{"compound": "rhombohedral ordered MgSn0.5Ge0.5O3", "space_group": "#146", "system": "Sb at the Sn position, site fraction 1/4", "method": "PBEsol", "total magnetic moment per cell [μ_B]": 0.926, "largest local spin magnetic moment μ_spin [μ_B]": 0.127}
{"compound": "In3AlN4", "space_group": "P3m1", "system": "neutral In vacancy (site 3 of 3), 32-atom cell", "method": "SCAN", "total magnetic moment per cell [μ_B]": 3, "largest local spin magnetic moment μ_spin [μ_B]": 0.570}
{"compound": "AlBN2", "space_group": "Pm", "system": "neutral N interstitial, 32-atom cell", "method": "mBJ", "total magnetic moment per cell [μ_B]": 1, "largest local spin magnetic moment μ_spin [μ_B]": 0.470}
{"compound": "ordered Hf0.4Zr0.6S2", "system": "Cl at the S position (site 2 of 5) in a sheet, site fraction 1/20", "method": "r²SCAN+D3(BJ)-ATM", "remark": "doubtful", "total magnetic moment per cell [μ_B]": 0.333, "largest local spin magnetic moment μ_spin [μ_B]": 0.037}
{"compound": "Si8C7N", "space_group": "P-4m2", "system": "far pair", "method": "PBEsol", "remark": "doubtful", "total magnetic moment per cell [μ_B]": 0.143, "largest local spin magnetic moment μ_spin [μ_B]": 0.004, "pairwise interaction energy ΔE_int (positive = repulsive) [eV]": 0.315}
{"compound": "MnNi3O4", "space_group": "P2/m", "system": "Al substituting for Mn, 1 in 4", "method": "PBEsol", "total magnetic moment per cell [μ_B]": 4.991, "largest local spin magnetic moment μ_spin [μ_B]": 3.824}
{"compound": "zircon-type BNbO4", "system": "neutral B vacancy defect, 36-site supercell", "method": "PBEsol", "remark": "doubtful: the moment doesn't fit the electron count, so bands are partly filled on this k-mesh", "total magnetic moment per cell [μ_B]": 2.778, "largest local spin magnetic moment μ_spin [μ_B]": 0.461}
{"compound": "TiSSe", "system": "Fe at the Ti position in a sheet, 14.3% Fe doping", "method": "PBEsol", "total magnetic moment per cell [μ_B]": 2, "largest local spin magnetic moment μ_spin [μ_B]": 1.375}
{"compound": "beta-ruthenium tetraphosphide", "space_group": "#2", "system": "neutral P vacancy defect (site 4 of 6), 30-site supercell", "method": "PBE", "remark": "doubtful", "total magnetic moment per cell [μ_B]": 0.098, "largest local spin magnetic moment μ_spin [μ_B]": 0.020}
{"compound": "CoPtNiAl3", "space_group": "C2/m", "system": "Au substituting for Pt, 1 in 4", "method": "r2SCAN", "remark": "doubtful", "total magnetic moment per cell [μ_B]": 6.216}
{"compound": "InS", "space_group": "P63/mmc", "system": "Si substituting for In, 1 in 16", "method": "LDA", "remark": "doubtful", "total magnetic moment per cell [μ_B]": 0.000, "largest local spin magnetic moment μ_spin [μ_B]": 0.000}
{"compound": "trigonal K2NaCl3", "space_group": "#164", "system": "Se at the Cl position (next to 6 K), +1.5% (0001) biaxial strain ({111} of the parent cubic lattice), 16.7% Se-doped", "method": "PBEsol+D3(BJ)", "total magnetic moment per cell [μ_B]": 1, "largest local spin magnetic moment μ_spin [μ_B]": 0.952}
{"compound": "rhombohedral Li2NbAsO6", "space_group": "#146", "system": "Mo at the Nb position, site fraction 1/4", "method": "PBE", "remark": "doubtful", "total magnetic moment per cell [μ_B]": 1}
{"compound": "Co2Zn11", "space_group": "I-43m", "system": "neutral Co-on-Zn antisite (site 1 of 3), 26-atom cell", "method": "PBEsol", "remark": "doubtful", "total magnetic moment per cell [μ_B]": 2.269}
{"compound": "cubic AlF3 (aluminium fluoride)", "space_group": "#221", "system": "Zn at the Al position, 11.1% Zn doping", "method": "PW91", "remark": "doubtful: a missing or small moment may come from starting with too little spin, or none", "total magnetic moment per cell [μ_B]": 0.000, "largest local spin magnetic moment μ_spin [μ_B]": 0.000}
{"compound": "monoclinic In6NP5", "space_group": "#3", "system": "neutral In vacancy defect (next to 1 N), 24-site supercell", "method": "PBE", "remark": "doubtful", "total magnetic moment per cell [μ_B]": 0.996}